Computed values

formula, method, remark, thermochemical threshold energy at 0 K [eV]
gas-phase dissociative ionization e⁻ + BH2(SiMe3) → BH2⁺ + SiMe3 + 2 e⁻, PBE0-D3(BJ)//ωB97X-D3(BJ), not checked against measurements, 12.01
gas-phase ion-pair formation e⁻ + RuCp → Ru⁺ + Cp⁻ + e⁻, B2GP-PLYP-D3(BJ)//ωB97X-D3(BJ), not checked against measurements; an atom's spin-orbit lowering may be too small, 8.74